First-principles data

When the reaction Sc(Me-amd)3(g) → Sc(s) + 3 C2H4(g) + 6 HCN(g) + 9/2 H2(g) (Me-amd: N,N'-dimethylacetamidinate) is calculated with RPBE//rev-vdW-DF2 (remark: this method missed its lab check, putting depositions too far uphill), the reaction free energy at 400 °C with each gas at 1 bar is -0.38 eV.